Mo$_{2}$W (Fmmm), (010) surface, 4.4 Å film | DFT-PBEsol | average nearest-neighbour interatomic distance: 2.558 Å | slab thickness between the outermost nuclei: 2.042 Å | min. internuclear distance: 2.549 Å
O$_{4}$SnTi (I$\bar{4}$m2), (100) surface, 7.6 Å film | DFT (LDA) | average nearest-neighbour interatomic distance: 1.903 Å | slab thickness between the outermost nuclei: 6.476 Å | min. internuclear distance: 1.758 Å